First-principles data

[HSE06] chalcopyrite CuBSe₂, -4.5% equibiaxial strain in (100): lowest optical phonon at the zone centre (negative if imaginary) = 60.09 cm⁻¹
[r²SCAN] TiMoRu₆ (space group P4/mmm): density of states within about 0.2 eV of the Fermi level = 1.135 states/eV per atom